formula & case & functional & remark & result \\
\hline
AlN(10-10) passivated with one NH₂ group per top-layer Al and one H atom per top-layer N & reaction N-AlCl2* + NH2 → N-AlCl(NH2)* + Cl (ligand's substitution by a radical; following N-H* + AlCl3 → N-AlCl2* + HCl; the grafted Al is bonded to one N and two NH2 of the surface), periodic cell with a 0.93 nm² cross section & transition-state theory on r²SCAN+rVV10 & not checked against measurements; a barrierless path may exist; the products lie above the transition state & log10 of the reaction rate per free site (s⁻¹) from the gas phase at 1 Torr and 100 °C -1.4; log10 of the reaction rate per free site (s⁻¹) from the gas phase at 1 Torr and 200 °C -0.5; log10 of the reaction rate per free site (s⁻¹) from the gas phase at 1 Torr and 300 °C 0.1; log10 of the reaction rate per free site (s⁻¹) from the gas phase at 1 Torr and 400 °C 0.6; log10 of the first-order rate constant in s⁻¹ for barrier crossing from the adsorbed state at 100 °C 4.5; log10 of the first-order rate constant in s⁻¹ for barrier crossing from the adsorbed state at 200 °C 5.9 \\
Nb adatom on Zr(0001) & - & transition-state theory on RPBE with PBEsol's prefactor & the same calculation in r2SCAN+rVV10 missed its lab check on barriers; probably depends on the cell's size; the program warned about an electronic state; the slab's magnetism may be an artefact; the prefactor is assumed, and may be tenfold off & exchange rate per path with a surface atom at 25 °C 0.21 s⁻¹; exchange rate per path with a surface atom at 100 °C 75 s⁻¹; exchange rate per path with a surface atom at 250 °C 63000 s⁻¹; exchange rate per path with a surface atom at 400 °C 2.6e+06 s⁻¹ \\